According to r²SCAN+rVV10+SOC, Be₂Ge₂P₃Sb [C2, No. 5] (on the lattice of Be2Ge2P3As) has a computed Eg (direct) of 0.827 eV.